Calculated properties

[ωB97M-V/SMD//B3LYP-D4] hydrolytic Si–N scission by the acid H3O⁺(aq) in a Si(NHSiH3)2(NH2)-NHSiH3 cluster representing silicon nitride, with 3 extra explicit water molecules and 1 M etchant, via an associative route (remark: this method missed its lab check; in ωB97M-V/SMD it lies below a neighboring minimum, so is no barrier from that side): free energy of the third transition state (2 hydrogen transfers) relative to the isolated reactants at 25 °C = 16.4 kJ mol⁻¹
[RPBE on rescaled r²SCAN geometries] hexagonal tungsten monocarbide (P-6m2), unsupported 1.28-nm-thick nanosheet with (0001) faces, made, thickness 9 atomic layers, two W-terminated surfaces, plus an ordered top-side F adlayer, areal density 6.8 at./nm², T = 300 K, I ∥ [11-20] (remark: not checked against measurements): Sharvin conductance per width G_Sh/W at a Fermi-level offset of -0.2 eV = 5.73 G₀/nm, Sharvin conductance per width G_Sh/W at a Fermi-level offset of -0.1 eV = 5.61 G₀/nm, Sharvin conductance per width G_Sh/W at a Fermi-level offset of +0.1 eV = 5.90 G₀/nm, Sharvin conductance per width G_Sh/W at a Fermi-level offset of +0.2 eV = 5.91 G₀/nm